DFT results

At the r²SCAN level, PdSrAs (space group No. 187) shows an elastic stiffness constant C33 of 88.67 GPa, an elastic stiffness constant C44 of 28.43 GPa, a Voigt-Reuss-Hill Poisson ratio ν_VRH of 0.299, an aggregate compressional wave velocity V_P of 4.291 km/s, a transverse acoustic velocity v_T in polycrystalline form of 2.295 km/s and an elastic-constant Debye temperature T_D of 265.4 K.
At the GGA-PBEsol level, V2CrCo9 (space group P4/mmm) shows an elastic stiffness constant C33 of 445.5 GPa, an elastic stiffness constant C44 of 222.3 GPa, a Voigt-Reuss-Hill Poisson ratio ν_VRH of 0.245, an aggregate compressional wave velocity V_P of 7.506 km/s, a transverse acoustic velocity v_T in polycrystalline form of 4.363 km/s and an elastic-constant Debye temperature T_D of 662.0 K.
According to r²SCAN, Pd2CoTi2Si4 (space group No. 164) (constrained to the Ti2CoNi2Si4 lattice) has an elastic stiffness constant C33 of 328.1 GPa, an elastic stiffness constant C44 of 20.82 GPa, a Voigt-Reuss-Hill Poisson ratio ν_VRH of 0.425, an aggregate compressional wave velocity V_P of 6.879 km/s, a transverse acoustic velocity v_T in polycrystalline form of 2.482 km/s and an elastic-constant Debye temperature T_D of 350.1 K.
At the GGA-PBEsol level, HfLaSbO6 (space group No. 149) shows an elastic stiffness constant C33 of 149.7 GPa, an elastic stiffness constant C44 of 57.88 GPa, a Voigt-Reuss-Hill Poisson ratio ν_VRH of 0.323, an aggregate compressional wave velocity V_P of 5.525 km/s, a transverse acoustic velocity v_T in polycrystalline form of 2.826 km/s and an elastic-constant Debye temperature T_D of 388.8 K.
According to r²SCAN, ScRhGeAl4 (space group P4/mmm) has an elastic stiffness constant C33 of 208.9 GPa, an elastic stiffness constant C44 of 51.37 GPa, a Voigt-Reuss-Hill Poisson ratio ν_VRH of 0.272, an aggregate compressional wave velocity V_P of 6.330 km/s, a transverse acoustic velocity v_T in polycrystalline form of 3.545 km/s and an elastic-constant Debye temperature T_D of 458.8 K.
At the r²SCAN level, InZr2C MAX phase shows an elastic stiffness constant C33 of 233.3 GPa, an elastic stiffness constant C44 of 80.27 GPa, a Voigt-Reuss-Hill Poisson ratio ν_VRH of 0.211, an aggregate compressional wave velocity V_P of 5.948 km/s, a transverse acoustic velocity v_T in polycrystalline form of 3.598 km/s and an elastic-constant Debye temperature T_D of 448.4 K.
According to r²SCAN, Zn2Os4HfGe (space group No. 123) has an elastic stiffness constant C33 of 340.4 GPa, an elastic stiffness constant C44 of 142.3 GPa, a Voigt-Reuss-Hill Poisson ratio ν_VRH of 0.309, an aggregate compressional wave velocity V_P of 4.870 km/s, a transverse acoustic velocity v_T in polycrystalline form of 2.562 km/s and an elastic-constant Debye temperature T_D of 349.7 K.
According to r²SCAN, InTi4SiC2 (space group No. 187) has an elastic stiffness constant C33 of 299.4 GPa, an elastic stiffness constant C44 of 115.5 GPa, a Voigt-Reuss-Hill Poisson ratio ν_VRH of 0.199, an aggregate compressional wave velocity V_P of 7.576 km/s, a transverse acoustic velocity v_T in polycrystalline form of 4.643 km/s and an elastic-constant Debye temperature T_D of 634.1 K.
According to r²SCAN, Mg3HgS3Te (space group No. 156) has an elastic stiffness constant C33 of 82.46 GPa, an elastic stiffness constant C44 of 13.79 GPa, a Voigt-Reuss-Hill Poisson ratio ν_VRH of 0.355, an aggregate compressional wave velocity V_P of 4.324 km/s, a transverse acoustic velocity v_T in polycrystalline form of 2.052 km/s and an elastic-constant Debye temperature T_D of 232.0 K.
According to rev-vdW-DF2, 2H-WSSe (space group P63mc) has an elastic stiffness constant C33 of 55.43 GPa, an elastic stiffness constant C44 of 18.39 GPa and a Voigt-Reuss-Hill Poisson ratio ν_VRH of 0.200.
At the r²SCAN level, Cu3NbV2 (space group No. 123) (constrained to the V2NbIr3 lattice) shows an elastic stiffness constant C33 of 170.8 GPa, an elastic stiffness constant C44 of 85.75 GPa, a Voigt-Reuss-Hill Poisson ratio ν_VRH of 0.335, an aggregate compressional wave velocity V_P of 4.967 km/s, a transverse acoustic velocity v_T in polycrystalline form of 2.472 km/s and an elastic-constant Debye temperature T_D of 339.8 K.
According to GGA-PBEsol, AgNi2AlTe4 (space group I-42m) (on the lattice of AgZn2AlTe4) has an elastic stiffness constant C33 of 46.89 GPa, an elastic stiffness constant C44 of 19.03 GPa, a Voigt-Reuss-Hill Poisson ratio ν_VRH of 0.309, an aggregate compressional wave velocity V_P of 3.172 km/s, a transverse acoustic velocity v_T in polycrystalline form of 1.666 km/s and an elastic-constant Debye temperature T_D of 180.8 K.